With r²SCAN, we obtain for a substitutional silver impurity at the copper site in Cu2TlTe2 (I4/mmm) (1 in 10) a substitution energy of 0.2 eV. With PET-OMat-S (machine-learned potential), we obtain for a substitutional mercury impurity at the aluminum site (next to 2 P and 2 Sb) in Al3PSb2 (Cm) (1 in 15) a substitution energy of 1.1 eV. With PET-MAD-S 1.6 (machine-learned potential), we obtain for a substitutional cadmium impurity at the sodium site in N-phase NaNbO3 (1 in 8) a substitution energy of 2.3 eV. Calculations on a substitutional zinc impurity at the aluminum site in Ga2AlSb3 (P3m1) (1 in 4) with SCAN (remark: doubtful: it includes the strain energy of another functional's geometry) yield a substitution energy of 0.6 eV. With PET-OMat-S+D3(BJ) (machine-learned potential), we obtain for Ta substituting for W in WMoS2Se2 (P-6m2) (1 in 4) a substitution energy of -0.6 eV. With GGA-PBE, we obtain for Y substituting for Ca (site 2 of 2) in BaSrCa2Sn2 (Pmn21) (1 in 8) (remark: doubtful: it includes the strain energy of another functional's geometry) a substitution energy of 0.4 eV. Calculations on a substitutional bismuth impurity at the tin site (4-fold site) in Sn2Si4C5Ge (Pm) (1 in 4) with GGA-PBEsol yield a substitution energy of 0.8 eV. Calculations on a substitutional iodine impurity at the bromine site in ordered CsCl0.5Br0.5 (R-3m) (1 in 7) with MACE-MPA-0 (machine-learned potential) yield a substitution energy of 0.5 eV.